We ran MACE-MPA-0 (machine-learned potential) on GaZr4B (No. 124) and found that its energy of formation is -0.39 eV/atom.
We ran rVV10 on Hf3TiTe8 (R-3m) and found that its energy of formation is -0.71 eV/atom.